Computed values

orthorhombic titanium silicide TiSi2 (Fddd, orthorhombic), randomly distributed Zn_Si substitutional defects, defect-to-lattice-site ratio 6.2:100, corresponding to 9% of the silicon positions | DFT (PBEsol) | shortest Zn–Zn distance 2.60 angstrom | minimum interatomic distance r_min for Zn-Ti pairs 2.57 angstrom | minimum interatomic distance r_min for Zn-Si pairs 2.51 angstrom | shortest Ti–Ti distance 3.02 angstrom | minimum interatomic distance r_min for Ti-Si pairs 2.49 angstrom | shortest Si–Si distance 2.48 angstrom